PBE gives a (101̄0)-oriented film of Mo₃TaN₄ (about 7 Å thick) a density of electronic states g(E) within roughly 0.2 eV on either side of the Fermi level of 0.561 states/eV per atom.